Calculated properties

## GaHf3N5 [Cmcm]
r2SCAN results
theoretical density: 10.98 g cm⁻³
energy above the convex hull of competing phases: 141 meV per atom
cohesive energy (E_coh): 6.56 eV per atom